{"compound": "Mg3VO4", "space_group": "Cmmm, no. 65", "method": "MS2", "remark": "not the ground state", "computed Eg [eV]": 0.47}
{"compound": "NiCN2 (nickel carbodiimide)", "space_group": "R-3m, no. 166", "system": "(0001)-plane biaxial strain: -1.5%", "method": "GAM", "computed Eg [eV]": 0.46}
{"compound": "Fr2Mn2BrCl5", "space_group": "Amm2, no. 38", "system": "uniaxial ε_[100] = +2.4%, ε⊥ = 0", "method": "RS-DDH", "remark": "not the ground state", "computed Eg [eV]": 5.83}
{"compound": "V4ZnCuC2", "space_group": "P-6m2, no. 187", "method": "WC", "computed Eg [eV]": 0.00}
{"compound": "Pb4CGe3", "space_group": "P-4m2, no. 115", "system": "(001)-plane biaxial strain: -1.5%", "method": "LDA", "computed Eg [eV]": 0.00}
{"compound": "TiMo2NbC2", "space_group": "Pm, no. 6", "method": "HISS", "computed Eg [eV]": 0.00}
{"compound": "Sr2Ga3Al4Si", "space_group": "P-4m2, no. 115", "method": "mBEEF", "computed Eg [eV]": 0.00}
{"compound": "KSr2NSe", "space_group": "P4/mmm, no. 123", "method": "PBEsol", "computed Eg [eV]": 0.00}
{"compound": "BaZnO2", "space_group": "Cmcm", "method": "HSE06", "computed Eg [eV]": 3.85}
{"compound": "HfNb2", "space_group": "Cmcm, no. 63", "method": "HSE06", "computed Eg [eV]": 0.00}
{"compound": "KBaSb", "space_group": "P4/nmm, no. 129", "method": "HSE06", "computed Eg [eV]": 1.34}
{"compound": "VP4 (vanadium tetraphosphide)", "space_group": "C2/m, no. 12", "method": "PBEsol+DMFT", "computed Eg [eV]": 0.00}
{"compound": "Mg3In", "space_group": "P63/mmc, no. 194", "method": "HSE06", "computed Eg [eV]": 0.00, "experiment": "Mg3In (AuCu3 type, Pm-3m): band gap = 0 eV (a metal, no gap)"}
{"compound": "ordered Ga0.4Al0.6P", "space_group": "Imm2, no. 44", "system": "using the Ga2Al3As5 cell parameters", "method": "DD-r²SCANH", "computed Eg [eV]": 2.55}
{"compound": "BaO4Br2", "space_group": "Ccce, no. 68", "method": "DD-r²SCANH", "computed Eg [eV]": 4.81}
{"compound": "Cd3BiI3", "space_group": "Pm, no. 6", "method": "HSE06", "computed Eg [eV]": 0.74}
{"compound": "Cu2HgSiS4", "space_group": "Pmn21", "method": "HSE06", "computed Eg [eV]": 1.68}
{"compound": "ZrCo2P2", "space_group": "P-3m1, no. 164", "system": "at a pressure of 1.5 GPa", "method": "mBEEF", "computed Eg [eV]": 0.00}
{"compound": "NbRu2In", "space_group": "Fm-3m, no. 225", "system": "using the HfRu2In cell parameters", "method": "rSCAN", "computed Eg [eV]": 0.00}
{"compound": "CaRh3InGe", "space_group": "P-6m2, no. 187", "method": "HISS+SOC", "computed Eg [eV]": 0.00}
{"compound": "Na2HgSe2", "space_group": "I4/mmm, no. 139", "system": "(001)-plane biaxial strain: -0.8%", "method": "evGW0@PBEsol", "computed Eg [eV]": 2.66}
{"compound": "BaAuGaSn2", "space_group": "I4mm", "method": "HSE06", "computed Eg [eV]": 0.00}
{"compound": "ordered In0.2Ga0.8Sb", "space_group": "Imm2, no. 44", "method": "HSE06", "computed Eg [eV]": 0.55}
{"compound": "Li2CdSiSe2STe", "space_group": "Cm, no. 8", "method": "HSE06", "computed Eg [eV]": 2.54}
{"compound": "BaSrCa2O2S2", "space_group": "P3m1, no. 156", "method": "HSE06", "computed Eg [eV]": 4.34}
{"compound": "Na3AuS2", "space_group": "R-3c, no. 167", "method": "DD-r²SCANH", "computed Eg [eV]": 4.44}
{"compound": "TiTaNb", "space_group": "P3m1", "method": "r2SCAN", "computed Eg [eV]": 0.00}
{"compound": "Ge2Si", "space_group": "P-3m1", "method": "TASK", "computed Eg [eV]": 0.98}
{"compound": "CdZn2In2O6", "space_group": "R3m", "system": "at 2.5 GPa", "method": "LDA+U", "computed Eg [eV]": 0.68}
{"compound": "ordered Cd0.4Hg0.6S", "space_group": "R3m, no. 160", "method": "HISS", "computed Eg [eV]": 1.35}
{"compound": "MnZnCo2Se4", "space_group": "P-42m", "method": "HSE06", "remark": "doubtful", "computed Eg [eV]": 1.38}
{"compound": "KMg4P3", "space_group": "R-3m", "method": "PBEsol+D3", "computed Eg [eV]": 1.12}